PBEsol ΔSCF on r2SCAN+rVV10 geometries gives an Al atom (in C3H10AlN2O; bonded to O and N, and to 3 N of the surface) of the adsorbed product of the step N-AlMe(OiPr)* + N2H4 → N-Al(OiPr)(NHNH2)* + CH4 (earlier: AlMe2(OiPr) monomer binds at N-H and loses Me as CH4) on AlN(10-10) with coadsorbed NH<sub>2</sub> and H, one on each first-layer Al and N atom, respectively (surface concentration Γ = 1.08 nm⁻²) (remark: not checked against measurements; the product may have lower forms) a ΔBE(Al 2p3/2) vs. Al bonded to O and 2 C in AlMe2(OiPr) gas of -1.94 eV.

r2SCAN ΔSCF on r2SCAN+rVV10 geometries gives an Al atom (in C2H6Al; bonded to 2 C, and to 2 O of the surface) of the adsorbed product of the step O-H* + AlMe3 → O-AlMe2* + CH4 on amorphous Al<sub>2</sub>O<sub>3</sub> with a surface OH density of 7.2 nm⁻² (surface concentration Γ = 0.90 nm⁻²) (remark: not checked against measurements; one small patch, and a learned potential made the glass; the surface is metastable, as it has a lower form; the product may have lower forms) an Al 2p3/2 core-level shift vs. Al bonded to 3 C in gas-phase Al(CH3)3 of -0.73 eV, a ΔE<sub>IS</sub>(Al 2p3/2) relative to Al bonded to 3 C in gaseous AlMe3 of 0.18 eV and a ΔBE_FS of Al 2p3/2 relative to Al bonded to 3 C in gaseous TMA of -0.91 eV.